DFT results

[r2SCAN meta-GGA] InGaZnO4 (amorphous, low density, 4.75 g/cm³), In atom (bonded to 5 O; to 6 O without the defect; 2.64 Å from the defect) at an O vacancy (charge 0; the missing O was bonded to 2 In, 1 Ga and 1 Zn; nearest metals Ga at 2.0 Å, Zn at 2.5 Å, In at 2.6 Å, In at 2.9 Å and Zn at 3.3 Å) (remark: not checked against measurements; a learned potential made the glass; with the core hole its sign may differ): initial-state In 1s core-level binding energy shift relative to the In average in the defect-free film = 0.04 eV, initial-state In 1s core-level binding energy shift relative to the same atom in the defect-free structure = 0.22 eV
[r2SCAN meta-GGA] a-In2O3, In atom (bonded to 5 O; 3.65 Å from the defect) at an O vacancy holding two H (charge 0; as two H on metals; the missing O was bonded to 4 In; nearest metals In at 2.1 Å, In at 2.4 Å, In at 2.7 Å, In at 2.8 Å and In at 3.5 Å) (remark: not checked against measurements; a learned potential made the glass; includes a lasting rearrangement of the glass; with the core hole its sign may differ): initial-state In 1s core-level binding energy shift relative to the In average in the defect-free film = 0.16 eV, initial-state In 1s core-level binding energy shift relative to the same atom in the defect-free structure = -0.01 eV
[r2SCAN meta-GGA] amorphous In-Ga-Zn-O (In:Ga:Zn = 4:2:3), In atom (bonded to 5 O; 3.77 Å from the defect) at interstitial H (charge -1; as a hydroxyl; nearest metals In at 2.6 Å, In at 2.7 Å, In at 3.0 Å, Zn at 3.0 Å and In at 3.2 Å) (remark: not checked against measurements; a learned potential made the glass; metals trap two of the electrons, and in HSE06 such forms are almost never as stable as charge +1; without the cell's charged background, about 0.2 eV higher per unit of positive charge; with the core hole its sign may differ): initial-state In 1s core-level binding energy shift relative to the In average in the defect-free film = 0.01 eV, initial-state In 1s core-level binding energy shift relative to the same atom in the defect-free structure = 0.12 eV
[r2SCAN meta-GGA] amorphous In-Ga-Zn-O (In:Ga:Zn = 3:1:2), In atom (neighbours O at 2.18, 2.19, 2.20, 2.26 and 2.38 Å; H at 1.79 Å; nearest metal Zn at 3.04 Å; 1.79 Å from the defect) at an O vacancy holding one H (charge +1; as H on metal; the missing O was bonded to 3 In; nearest metals In at 2.0 Å, In at 2.3 Å, In at 2.5 Å, Zn at 3.6 Å and In at 3.7 Å) (remark: not checked against measurements; a learned potential made the glass; without the cell's charged background, about 0.2 eV higher per unit of positive charge; with the core hole its sign may differ): initial-state In 1s core-level binding energy shift relative to the In average in the defect-free film = -0.04 eV, initial-state In 1s core-level binding energy shift relative to the same atom in the defect-free structure = 0.23 eV
[r2SCAN meta-GGA] amorphous indium gallium oxide with an atomic In:Ga ratio of 1:1, In atom (bonded to 5 O; 2.66 Å from the defect) at interstitial H (charge +1; as a hydroxyl; nearest metals In at 2.6 Å, In at 2.7 Å, Ga at 2.8 Å, In at 2.8 Å and Ga at 2.9 Å) (remark: not checked against measurements; a learned potential made the glass; without the cell's charged background, about 0.2 eV higher per unit of positive charge; with the core hole its sign may differ): initial-state In 1s core-level binding energy shift relative to the In average in the defect-free film = 0.07 eV, initial-state In 1s core-level binding energy shift relative to the same atom in the defect-free structure = 0.56 eV
[r2SCAN meta-GGA] amorphous In-Ga-Zn-O (In:Ga:Zn = 2:2:1), In atom (bonded to 7 O; to 6 O without the defect; 2.81 Å from the defect) at interstitial H (charge -1; as a hydroxyl; nearest metals Zn at 2.4 Å, In at 2.7 Å, In at 2.8 Å, Ga at 2.9 Å and In at 3.1 Å) (remark: not checked against measurements; a learned potential made the glass; metals trap two of the electrons, and in HSE06 such forms are almost never as stable as charge +1; without the cell's charged background, about 0.2 eV higher per unit of positive charge; with the core hole its sign may differ): initial-state In 1s core-level binding energy shift relative to the In average in the defect-free film = 0.15 eV, initial-state In 1s core-level binding energy shift relative to the same atom in the defect-free structure = -0.20 eV
[r2SCAN meta-GGA] amorphous In-Ga-Zn-O (In:Ga:Zn = 1:2:1), In atom (bonded to 6 O; 3.98 Å from the defect) at an O vacancy (charge +2; the missing O was bonded to 2 In and 1 Ga; nearest metals Ga at 2.0 Å, In at 2.0 Å, In at 2.9 Å, In at 3.4 Å and Ga at 3.5 Å) (remark: not checked against measurements; a learned potential made the glass; includes a lasting rearrangement of the glass; without the cell's charged background, about 0.2 eV higher per unit of positive charge; with the core hole its sign may differ): initial-state In 1s core-level binding energy shift relative to the In average in the defect-free film = -0.28 eV, initial-state In 1s core-level binding energy shift relative to the same atom in the defect-free structure = -0.16 eV
[r2SCAN meta-GGA] amorphous In-Ga-Zn-O (In:Ga:Zn = 2:1:2), In atom (bonded to 5 O; 3.50 Å from the defect) at an O vacancy holding two H (charge +2; as one H on metal and a hydroxyl; the missing O was bonded to 2 In, 1 Ga and 1 Zn; nearest metals Zn at 1.9 Å, In at 2.2 Å, Ga at 2.4 Å, In at 2.6 Å and Zn at 3.2 Å) (remark: not checked against measurements; a learned potential made the glass; without the cell's charged background, about 0.2 eV higher per unit of positive charge; with the core hole its sign may differ): initial-state In 1s core-level binding energy shift relative to the In average in the defect-free film = 0.16 eV, initial-state In 1s core-level binding energy shift relative to the same atom in the defect-free structure = 0.17 eV
[r2SCAN meta-GGA] amorphous In-Ga-Zn-O (In:Ga:Zn = 10:1:1), In atom (bonded to 5 O; 3.27 Å from the defect) at interstitial H (charge -1; as H on metal; nearest metals In at 2.0 Å, In at 2.0 Å, In at 2.5 Å, In at 3.0 Å and Zn at 3.1 Å) (remark: not checked against measurements; a learned potential made the glass; usually not the lowest form at this charge; without the cell's charged background, about 0.2 eV higher per unit of positive charge; with the core hole its sign may differ): initial-state In 1s core-level binding energy shift relative to the In average in the defect-free film = 0.29 eV, initial-state In 1s core-level binding energy shift relative to the same atom in the defect-free structure = -0.06 eV
[r2SCAN meta-GGA] amorphous In-Ga oxide (In:Ga = 3:1), In atom (bonded to 5 O; to 6 O without the defect; 2.57 Å from the defect) at an O vacancy (charge +2; the missing O was bonded to 4 In; nearest metals In at 2.4 Å, In at 2.5 Å, In at 2.6 Å, In at 3.1 Å and In at 3.2 Å) (remark: not checked against measurements; a learned potential made the glass; includes a lasting rearrangement of the glass; without the cell's charged background, about 0.2 eV higher per unit of positive charge; with the core hole its sign may differ): initial-state In 1s core-level binding energy shift relative to the In average in the defect-free film = -0.13 eV, initial-state In 1s core-level binding energy shift relative to the same atom in the defect-free structure = 0.08 eV
[r2SCAN meta-GGA] amorphous In-Ga-Zn-O (In:Ga:Zn = 4:1:1), In atom (with a share of the trapped electrons; neighbours O at 2.07, 2.21, 2.21, 2.38 and 2.42 Å; nearest metal Ga at 2.86 Å; 1.81 Å from the defect) at an O vacancy holding one H (charge -1; as H on metal; the missing O was bonded to 4 In; nearest metals Ga at 1.7 Å, In at 1.7 Å, In at 1.8 Å, In at 3.2 Å and Zn at 3.6 Å) (remark: not checked against measurements; a learned potential made the glass; it may ionize in a larger cell; metals trap two of the electrons, and in HSE06 such forms are almost never as stable as charge +1; without the cell's charged background, about 0.2 eV higher per unit of positive charge; with the core hole its sign may differ): initial-state In 1s core-level binding energy shift relative to the In average in the defect-free film = 0.38 eV, initial-state In 1s core-level binding energy shift relative to the same atom in the defect-free structure = 0.81 eV
[r2SCAN meta-GGA] amorphous In-Ga-Zn-O (In:Ga:Zn = 3:1:1), In atom (bonded to 5 O; 3.15 Å from the defect) at interstitial H (charge +1; as a hydroxyl; nearest metals In at 2.6 Å, In at 2.6 Å, In at 2.8 Å, In at 2.9 Å and In at 3.1 Å) (remark: not checked against measurements; a learned potential made the glass; without the cell's charged background, about 0.2 eV higher per unit of positive charge; with the core hole its sign may differ): initial-state In 1s core-level binding energy shift relative to the In average in the defect-free film = 0.26 eV, initial-state In 1s core-level binding energy shift relative to the same atom in the defect-free structure = 0.16 eV